Calculated properties

bond-breaking attack by aqueous HF, with H3O⁺ present, on the Ge–O bond of the Ge-silicate model cluster GeF3–OSi(OH)3, 3 additional explicit water molecules, 1 M preassociated etchant, associative pathway; ωB97M-V/SMD//B3LYP-D4 (remark: this method missed its lab check); electronic energy ΔE of transition state 4 (H transfer) with respect to the free reactants -97.3 kJ/mol; ΔEel for separated reactants → Int4 (adduct) -99.9 kJ/mol; ΔEel(TS5, Ge–O cleavage) vs. separated reactants -76.7 kJ/mol; electronic energy of the exit-channel complex relative to the separated-reactant asymptote -89.5 kJ/mol
[Ru(C2H8N2)2(OH)(H2O)]2+ in water, octahedral, doublet, ligand bound by 4 amine N; ligand, in any protonation state: ethylenediamine; ωB97M-V/SMD//B3LYP-D4 with no outer waters; Wiberg bond order between ruthenium and the ligand's amine nitrogen 0.39; Ru–OH Wiberg bond index 0.73; Ru–O(water) Wiberg bond order 0.27